{"formula": "β-CdIn2Se4", "sg": "I-4", "xc": "hybrid DFT (HSE06)", "minimum vertical separation between the two lowest conduction bands near the CBM (HSE06, up to 5 eV) [eV]": 1.78}
{"formula": "CuAl3Sb2Se2", "sg": "P-4m2", "xc": "hybrid DFT (HSE06)", "minimum vertical separation between the two lowest conduction bands near the CBM (HSE06, up to 5 eV) [eV]": 0.51}